Calculated properties

Task: estimate the B2GP-PLYP-D3(BJ)//ωB97X-D3(BJ) result for the gas-phase dissociation CpH → Cp + H (parent molecule: cyclopentadiene) (remark: not checked against measurements).
Answer: BDE at 0 K 3.41 eV

Q: What does CCSD(T)//ωB97X-D3(BJ) give for the gas-phase dissociation GeH3Et → GeH2Et + H (remark: not checked against measurements)?
A: The BDE at 0 K is 3.62 eV.

Task: estimate the ωB97M-V//ωB97X-D3(BJ) result for the gas-phase dissociation tBuCOOH → (CH3)3CCO2 + H (parent molecule: pivalic acid) (remark: not checked against measurements).
Answer: BDE at 0 K 4.65 eV

Task: estimate the ωB97M-V//ωB97X-D3(BJ) result for the gas-phase dissociation RuF(OH) → Ru(OH) + F (remark: not checked against measurements).
Answer: BDE at 0 K 5.03 eV

Task: estimate the r²SCAN-D4//ωB97X-D3(BJ) result for the gas-phase dissociation Si(SiMe3)F3 → SiF3 + SiMe3 (remark: not checked against measurements).
Answer: BDE at 0 K 3.47 eV

Q: What does ωB97M-V//ωB97X-D3(BJ) give for the gas-phase dissociation AsH(OMe) → As(OMe) + H (remark: not checked against measurements)?
A: The BDE at 0 K is 2.85 eV.

Q: What does r²SCAN-D4//ωB97X-D3(BJ) give for the gas-phase dissociation RhCp(CO)(CNMe) → RhCp(CO) + CNMe (CNMe: methyl isocyanide) (remark: not checked against measurements; a ground state's spin is unsure)?
A: The BDE at 0 K is 2.60 eV.

Q: What does CCSD(T)//ωB97X-D3(BJ) give for bond scission in a free FeF(CO)2 molecule to form FeF(CO) and CO (remark: not checked against measurements; a ground state's spin is unsure; spin-contaminated)?
A: The BDE at 0 K is 0.71 eV.

Task: estimate the ωB97M-V//ωB97X-D3(BJ) result for the gas-phase dissociation TiCl3(NMe2) → TiCl3 + NMe2 (remark: not checked against measurements).
Answer: BDE at 0 K 2.89 eV

Q: What does PBE0-D3(BJ)//ωB97X-D3(BJ) give for the gas-phase dissociation CdMe2 → CdMe + CH3 (remark: not checked against measurements)?
A: The BDE at 0 K is 2.59 eV.

Task: estimate the PBE0-D3(BJ)//ωB97X-D3(BJ) result for vapor-phase Sb(SiH3) splitting into one antimony atom and SiH3 (remark: not checked against measurements).
Answer: BDE at 0 K 2.23 eV

Q: What does PBE0-D3(BJ)//ωB97X-D3(BJ) give for the reaction NiHCl(g) → NiH(g) + Cl(g) (remark: not checked against measurements)?
A: The BDE at 0 K is 3.48 eV.

Task: estimate the B2GP-PLYP-D3(BJ)//ωB97X-D3(BJ) result for the gas-phase dissociation Ti(vinyl)(OMe)3 → Ti(vinyl)(OMe)2 + OCH3 (remark: not checked against measurements).
Answer: BDE at 0 K 4.43 eV

Q: What does ωB97M-V//ωB97X-D3(BJ) give for the gas-phase dissociation Ru(chd)(CO)3 → Ru(CO)3 + chd (chd: 1,3-cyclohexadiene) (remark: not checked against measurements)?
A: The BDE at 0 K is 2.78 eV.

Q: What does PBE0-D3(BJ)//ωB97X-D3(BJ) give for the gas-phase dissociation H2NCH2CH2NH2 → NH2CHCH2NH2 + H (parent molecule: ethylenediamine) (remark: not checked against measurements)?
A: The BDE at 0 K is 3.64 eV.

Task: estimate the r²SCAN-D4//ωB97X-D3(BJ) result for the gas-phase dissociation EtOH → CH2OH + CH3 (parent molecule: ethanol) (remark: not checked against measurements).
Answer: BDE at 0 K 3.32 eV

Task: estimate the CCSD(T)//ωB97X-D3(BJ) result for the gas-phase dissociation InCl2(NSi2H6) → InCl2 + NSi2H6 (remark: not checked against measurements).
Answer: BDE at 0 K 3.36 eV

Q: What does ωB97M-V//ωB97X-D3(BJ) give for the gas-phase dissociation InMe2(AsH3) → InMe(AsH3) + CH3 (remark: not checked against measurements)?
A: The BDE at 0 K is 1.16 eV.

Q: What does ωB97M-V//ωB97X-D3(BJ) give for bond scission in a free AlF2(NH2) molecule to form AlF2 and NH2 (remark: not checked against measurements)?
A: The BDE at 0 K is 4.67 eV.

Task: estimate the PBE0-D3(BJ)//ωB97X-D3(BJ) result for the gas-phase dissociation Hf(CH2Ph)Cl3 → Hf(CH2Ph)Cl2 + Cl (remark: not checked against measurements).
Answer: BDE at 0 K 5.00 eV

Q: What does B2GP-PLYP-D3(BJ)//ωB97X-D3(BJ) give for the gas-phase dissociation TeCl(NHMe) → TeCl + NHMe (remark: not checked against measurements)?
A: The BDE at 0 K is 2.18 eV.

Q: What does CCSD(T)//ωB97X-D3(BJ) give for the gas-phase dissociation GaCl(OH) → Ga(OH) + Cl (remark: not checked against measurements)?
A: The BDE at 0 K is 2.07 eV.

Q: What does r²SCAN-D4//ωB97X-D3(BJ) give for the gas-phase dissociation Ge2H6 → GeH3 + GeH3 (remark: not checked against measurements)?
A: The BDE at 0 K is 2.83 eV.

Task: estimate the PBE0-D3(BJ)//ωB97X-D3(BJ) result for the gas-phase dissociation dmp → (CH3)2NCH2CHCH2 + H (parent molecule: 3-dimethylaminopropyl radical) (remark: not checked against measurements).
Answer: BDE at 0 K 1.50 eV